Calculations on SrCa2TeO6 in P21/c with r2SCAN yield an energy above hull (E_hull) of 61 meV/atom, an E_coh per atom of 5.09 eV/atom, a theoretical density of 4.69 g cm⁻³ and a ΔHf (incl. SOC) of -2.551 eV/atom.